Simulation summary

triclinic C9H7N3OTe in No. 2 by LC-ωPBE -> calculated smallest direct gap 8.445 eV